1. O-covered Ir(111) (0.25 ML, fcc sites, 2×2), C atom (bonded to O and 2 C) of intact adsorbed hexafluoroacetylacetone (enol), coverage = 0.98/nm2: r2SCAN ΔSCF on r2SCAN+rVV10 geometries (remark: not checked against measurements; a bond of the surface opens) core-level C 1s binding-energy shift (relative to C bonded to O and 2 C in gaseous Hhfac, 1.23, 1.43 and 1.54 Å from its heavy neighbours, after adding the adsorbate-free surface's work function) -3.33 eV, initial-state part of the C 1s shift (relative to C bonded to O and 2 C in gaseous Hhfac, 1.23, 1.43 and 1.54 Å from its heavy neighbours, after adding the adsorbate-free surface's work function) 0.72 eV, final-state (screening) part of the C 1s shift (relative to C bonded to O and 2 C in gaseous Hhfac, 1.23, 1.43 and 1.54 Å from its heavy neighbours, after adding the adsorbate-free surface's work function) -4.05 eV